Q: What does r²SCAN give for MnSi2 in P6422?
A: The total magnetic moment per atom is 0.33 Bohr magnetons per atom.

Q: What does r²SCAN give for RuCo3 in R-3m?
A: The total magnetic moment per atom is 1.65 Bohr magnetons per atom.

Task: estimate the PBEsol+SOC result for Mn2FeAl in P4/mmm (lattice fixed to that of Mn2FeGa).
Answer: total magnetic moment per atom 1.36 Bohr magnetons per atom

Task: estimate the PBEsol+U result for BaFeAsO6 in P312 (lattice fixed to that of BaRuAsO6).
Answer: total magnetic moment per atom 0.32 Bohr magnetons per atom

Task: estimate the LDA (VWN) result for CoSnSi in F-43m (lattice fixed to that of CoAlSi).
Answer: total magnetic moment per atom 0.00 Bohr magnetons per atom

Task: estimate the LDA+U result for GdCuO2 in P63/mmc (-2% (0001) biaxial strain).
Answer: total magnetic moment per atom 1.75 Bohr magnetons per atom

Q: What does DFT-LDA give for Co4N in Pm-3m (+0.8% biaxial strain in the (001) plane)?
A: The total magnetic moment per atom is 1.20 Bohr magnetons per atom.

Task: estimate the rev-vdW-DF2 result for SnFe3Ge2 in P6/mmm (-0.5% uniaxial strain parallel to [11-20]).
Answer: total magnetic moment per atom 0.67 Bohr magnetons per atom